Computed values

According to rev-vdW-DF2, an ordered monolayer of the carboxylic acid C3H6O2 (R-COOH → RCOO* + ½ H2, R = ethyl) on adsorbate-free Cu(111) surface (coverage 3.64 molecules nm⁻², 1 per surface cell) (remark: not checked against measurements) has a grafting energy per molecule from the vapour onto the ungrafted surface (favourable when negative) of -0.70 eV, a ΔE_rxn per unit area (vs uncoated surface + gas, negative if exothermic) of -2.5 eV/nm² and a work function Φ of the uncoated substrate of 5.07 eV.

At the rev-vdW-DF2 level, an ordered monolayer of the phosphonic acid C12H27O3P (R-PO(OH)2 → RPO3* + H2, R = dodecyl) on bare Ru(0001) (4.54 molecules per nm², 2 per cell) (remark: not checked against measurements) shows a grafting energy per molecule from the vapour onto the ungrafted surface (favourable when negative) of -2.89 eV, a ΔE_rxn per unit area (vs uncoated surface + gas, negative if exothermic) of -13.1 eV/nm² and a work function Φ of the uncoated substrate of 5.34 eV.

According to BEEF-vdW on rev-vdW-DF2 geometries, an ordered monolayer of the carboxylic acid C11H5F17O2 (R-COOH → RCOO* + H*, R = 1H,1H,2H,2H-perfluorodecyl, H* on a surface anion) on bare (-111) surface of the monoclinic polymorph of HfO2 (coverage 2.29 molecules nm⁻², 1 per surface cell) (remark: not checked against measurements) has a grafting energy per molecule from the vapour onto the ungrafted surface (favourable when negative) of -2.85 eV.

At the BEEF-vdW on rev-vdW-DF2 geometries level, an ordered monolayer of the alcohol C12H26O (R-OH → RO* + ½ H2, R = dodecyl) on adsorbate-free W(110) surface (coverage 3.54 molecules nm⁻², 1 per surface cell) (remark: not checked against measurements) shows a grafting energy per molecule from the vapour onto the ungrafted surface (favourable when negative) of -2.01 eV and a work function Φ of the uncoated substrate of 5.06 eV.

According to r2SCAN+rVV10 on rev-vdW-DF2 geometries, an ordered monolayer of the thiol C18H38S (R-SH → RS* + ½ H2, R = octadecyl) on adsorbate-free Mo(110) surface (coverage 3.58 molecules nm⁻², 1 per surface cell) (remark: not checked against measurements) has a grafting energy per molecule from the vapour onto the ungrafted surface (favourable when negative) of -4.17 eV and a work function Φ of the uncoated substrate of 4.76 eV.